DFT results

With r2SCAN+rVV10, we obtain for the reaction O-H* + MoOCl4 → O-MoOCl3* + HCl on a-SiO2 (4.1 OH/nm²) (1.45 nm² supercell) (remark: one patch of a glass that a learned potential made; the slab has a lower form) a length of the new Mo-O bond in the product of 1.91 Å.